Calculated properties

Formula  Space group  System  Theory  Theoretical band gap [eV]  lab value
cubic boron monophosphide  -  ε_biax = -3.6% in the (111) plane  HSE06 hybrid DFT  1.68  unstrained BP (zincblende, F-43m): band gap = 2.1 eV (300 K)
MgO4Sr  No. 5  -  DD-RSH-CAM  7.40  -
Cr8GaMg  No. 2  -  MGGAC  0.00  -
Al4CdP4Se  No. 160  -  DFT-LDA  1.37  -
In2N  No. 166  constrained to the Sc2N lattice  r2SCAN+D3(BJ)  0.00  -
CInVZr  No. 164  -  HSE06 hybrid DFT  0.00  -
Tl7InS4  P3m1  -  MS2  0.33  -
Ba6S5Te  No. 12  -  DFT-LDA  1.75  -
Al3PSb2  Pmm2  on the lattice of Ga3PSb2  CAM-B3LYP  3.72  -
diindium trioxide (In2O3)  No. 12  -  DD-RSH-CAM+SOC  2.94  In2O3 (Ia-3): band gap = 2.61 eV (indirect)
niobium(V) oxytriiodide (NbOI3)  No. 12  -  DD-PBE0  1.38  -
CdSiY  No. 189  constrained to the YAgSi lattice  HSE06 hybrid DFT  0.00  -
YRu2Ge2  I4/mmm  -  HISS  0.00  -
MoPt  No. 38  -  HSE06 hybrid DFT  0.00  -
AlHSe  No. 1  -  HSE06+D3(BJ)  2.56  -
MgNScZr2  No. 123  ε_biax = +1.6% in the (001) plane  HSE06 hybrid DFT  0.00  -